Calculated properties

r2SCAN with HSE06's shift run on a-Ge21Se52Si6Te21 (remark: a learned potential made the glass; this method failed a lab check: Tauc gap, between like materials) finished: theoretical Tauc gap = 1.27 eV
r2SCAN+rVV10 run on a-Al0.87Ti0.13O1.565 (remark: a learned potential made the glass) finished: density = 3.262 g/cm³, Young's modulus = 156 GPa, mean coordination of the cations = 4.70, mean bond length = 1.829 Å, formation energy = -3.23 eV/atom
r2SCAN with HSE06's shift run on a-HfScZrOxNy (Hf:Sc:Zr = 44:32:24, O:N = 89:11) (remark: a learned potential made the glass) finished: theoretical Tauc gap = 4.23 eV, refractive index at 633 nm = 2.226
r2SCAN+rVV10 run on a-Hf0.55Zr0.36Si0.09O2 (remark: a learned potential made the glass) finished: density = 7.471 g/cm³, Young's modulus = 143 GPa, mean coordination of the cations = 6.33, mean bond length = 2.095 Å, formation energy = -3.63 eV/atom